First-principles data

crystal  symmetry  case  method  calculated E_gap [eV]  lab value
Co4N  Pm-3m  +2% uniaxial strain along [111]  PBEsol  0.00  -
CoCu₂In  P4/mmm, No. 123  lattice parameters set to PdCu₂In values  r²SCAN  0.00  -
Zn₂As₂O₇  C2/m, No. 12  -  TASK  3.60  -
In₂BNSb₂  Cm, No. 8  -  SCAN+rVV10  0.00  -
Sc₂InAlN₄  P3m1, No. 156  under an applied pressure of 8 GPa  HSE06  2.20  -
Ca₂PdAl₃  R3̄m, No. 166  -  HSE06  0.00  -
YCuS₂  R3̄m, No. 166  -  r²SCAN  2.10  -
alpha-Ga2O3  R-3c  +4.5% uniaxial strain along [1-100]  HSE06  4.32  unstrained Ga2O3 (α, corundum, R-3c): band gap 5.1 eV
C₂HgN₂S₂  P2₁/c, No. 14  -  HSE06+D3  3.70  -
V₅Ru  Cmmm, No. 65  biaxial ε_∥ = +1.5%, (100) plane  HSE06  0.00  -
Cs₂TlInO₄  P2/m, No. 10  -  PBEsol+D3(BJ)  1.25  -
Ag₂ZnSiS₂Se₂  C2, No. 5  -  GW (G₀W₀@PBEsol)  1.65  -
WRuIr₂  Ama2, No. 40  -  r2SCAN+D3(BJ)-ATM  0.00  -
MgCdSe₂  P4̄m2, No. 115  -  r2SCAN+rVV10  2.02  -
TiTaMnNi  F4̄3m, No. 216  -  GW (G₀W₀@PBE)  0.00  -
Ca₃Zn₂Ga  P4/mmm, No. 123  -  HISS  0.00  -